Calculated properties

* non-crystalline In2O3, O atom (neighbours In at 2.07 Å (which has 5 O), In at 2.08 Å (6 O), In at 2.09 Å (5 O)), defect-free, quenched sample 2: HSE06 ΔSCF on r2SCAN geometries (remark: not checked against measurements; a learned potential made the glass) O 1s core-level shift (CLS) from the mean O binding energy in the pristine film -0.55 eV
* amorphous phase of In-Ga-Zn-O with 1:1:4 cation stoichiometry, O atom (neighbours Zn at 1.90 Å (which has 4 O), Zn at 1.91 Å (4 O), Zn at 1.92 Å (4 O); 3.19 Å from the defect) at an O vacancy holding one H (charge +1; as H on metal; the missing O was bonded to 1 Ga and 2 Zn; nearest metals Ga at 1.7 Å, Zn at 1.9 Å, Zn at 2.9 Å, Ga at 3.4 Å and Zn at 3.4 Å): HSE06 ΔSCF on r2SCAN geometries (remark: not checked against measurements; a learned potential made the glass; without the cell's charged background, about 0.2 eV higher per unit of positive charge) O 1s core-level shift (CLS) from the mean O binding energy in the pristine film -0.86 eV